formula, space group, case, functional, remark, result
Cd2OSe, #122, point defect Vac_{O}, r2SCAN with HSE06 band edges, further charges may be stable, (+2/0) thermodynamic transition level above the valence band edge 0.76 eV; (+2/0) thermodynamic transition level below the conduction band edge 0.08 eV
intermetallic TaNiRuIr, #47, "one nickel and one ruthenium atom with their lattice sites swapped, charge: 0", DFT (r2SCAN), -, formation energy of a close antisite pair 0.07 eV